Compound, Case, Method, Angle between ⟨110⟩ and the displacement of the defect O atom [degrees]
bixbyite diindium trioxide, "native O interstitial paired with W at the In position, charge +1, C1 symmetry, local vibrational mode: the highest of 5, mainly a stretch of W-O", DFT-r2SCAN, 15